Computed values

1. splitting of CoH(PF3)3* into co-products CoH(PF3)2* and PF3* on the (0001) face of cobalt: rev-vdW-DF2 TS Co···P distance (bond cleavage) 2.62 angstrom, magnitude of the imaginary vibrational wavenumber at the saddle point, slab kept rigid 67 cm⁻¹, net charge on the adsorbate at the saddle point (Bader partitioning) -0.59 e, zero-point energy correction to the forward activation energy -0.03 eV